Simulation summary

cobalt metal, film with its surfaces parallel to the (001) planes, roughly 14 Å in thickness, outermost Co sites occupied by Fe by DFT-PBEsol → net spin moment 1.87 Bohr magnetons per atom